According to r2SCAN, AlVO3 in Pm-3m has an energy of formation of -2.16 eV/atom.

At the r2SCAN level, Ir2CoAl3 in C2/m (uniaxial [010] strain of -1.2%) shows a density of states within about 0.4 eV of the Fermi level of 0.246 states/eV per atom, a spin polarisation near the Fermi level of 45.96 % and a largest spin moment on one atom of 0.756 μB.

At the LDA level, a sheet of ZrSe2 (remark: doubtful: the gap is so narrow that the bands may be inverted) shows a hole mass (harmonic mean over directions) of 0.151 m_e.

At the PBE level, Nb5Mn4P4 in I4/m shows a net moment of 0.00 μB/atom.

At the PBE level, cubic perovskite CsCaCl3 shows an energy of formation of -2.33 eV/atom.

According to PBE, Mg3ScGaO6 in R3m has an energy of formation of -2.70 eV/atom.

According to PBEsol, YSc2Al2N5 in R-3m has an energy of formation of -1.63 eV/atom.

According to PBE, BaAg2TiTe4 in Cmm2 (pressurized to 4 GPa) has a hole mass (harmonic mean over directions) of 0.647 m_e.